Computed values

* an N vacancy near the interface of SiO2 on Si3N4 (model 2), 2.2 Å into the amorphous Si3N4 from interface 2, at a site bonded to 3 Si: r²SCAN (remark: one site in one model; the glass itself may hold the carrier; not converged with the cell's size; the same calculation in HSE06 missed its lab check) (+3/+1) charge transition level above the a-Si₃N₄ VBM 0.80 eV